First-principles data

compound	symmetry	system	theory	remark	VBM depth below vacuum [eV]
dilithium sulfide (Li2S)	P6_3/mmc	(11-20) surface plane, 7.8 Å thick	LAK	-	5.39
Ca2WO5	C2	(001) surface, 21.5 Å film	DFT (PBEsol)	-	5.34
MnHfO4 (010)	P2/c	10.3 Å thick	HISS	not the ground state	9.31
AgCsBr2	-	(100) film, thickness ~10 Å, Cu replacing the outermost Ag atoms	HSE06 hybrid DFT	-	5.86
MgBaS2 (001)	Pmmn	9.4 Å thick	HISS	-	5.33
ZnHgTe2 (100)	Pmn2_1	4.4 Å thick	mBEEF	-	5.54
LaRbS2 (11-20)	R-3m	8.5 Å thick	SCAN+rVV10	-	4.57
GeSi5 (100)	Pmn2_1	H-capped slab of thickness 7.7 Å	SCAN	-	4.89
AlGaNAs (110)	P222_1	7.1 Å thick	TM	-	4.98
NbSe2IBr	P-1	sheet, 4 layers	r²SCAN+D3(BJ)	-	5.33
Mo2STe3	-	sheet	r2SCAN meta-GGA	doubtful	5.40
BaTeSe2 (001)	C2/c	7.2 Å thick	HSE06 hybrid DFT	-	5.15
CrSCl	P3m1	sheet, 1 layer	r²SCAN+rVV10	doubtful	7.01
Al2GeS (110)	I-42d	9.9 Å thick	HSE06 hybrid DFT	-	5.38
GaHgTeI	-	sheet	HSE06 hybrid DFT	doubtful	6.00
Te2As2Se	-	Sc substituting for Te in a sheet, 1 in 24	HSE06 hybrid DFT	doubtful	5.12
Pb2CaBr6	C2/m	sheet, 2 ML	HSE06 hybrid DFT	-	7.55
PtSiS	Pca21	(100) surface, 8.6 Å film	DFT (PBEsol)	-	4.94
dicesium uranium hexabromide (Cs2UBr6)	Fm-3m	(111) surface plane, 6.4 Å thick	MGGAC	-	6.05
HgCd2SeTe2 (010)	Cm	6.8 Å thick	DFT (PBEsol)	-	5.22
SnPS3	R-3	sheet, 3 layers	rev-vdW-DF2	-	5.86
InTlF3 (100)	I4/mmm	4.3 Å thick	DFT (PBEsol)	-	6.46
Be2RaP2 (100)	I4/mmm	5.6 Å thick	HSE06 hybrid DFT	-	4.10
K2NiF4-type calcium orthosilicate (001)	-	11.6 Å thick	r2SCAN meta-GGA	-	4.15
WBaN3 (010)	C2/m	7.7 Å thick	r²SCAN+D3(BJ)+SOC	-	2.90
rubidium calcium trichloride (RbCaCl3)	P4/mbm	(101) surface plane, 6.5 Å thick	HSE12	-	7.08
GaAuAg2F6 (010)	C2/m	17.1 Å thick	HISS	-	7.99
Hf3S3Se2Te	-	neutral S vacancy in a sheet, supercell size: 36 atoms	HSEsol	doubtful	4.74
Li3BrI2	Imm2	(100) surface, 10.9 Å film	r²SCAN+rVV10	-	6.84
thallium gallium selenide (TlGaSe2)	I4/mcm	(100) surface plane, 4.0 Å thick	DFT (PBEsol)	-	5.56
Zn2BeS3 (010)	Imm2	16.5 Å thick	r²SCAN+D3(BJ)-ATM	-	6.24
orthorhombic BeSiN2	Pna21	(100) surface, 10.0 Å film	r2SCAN meta-GGA	-	5.90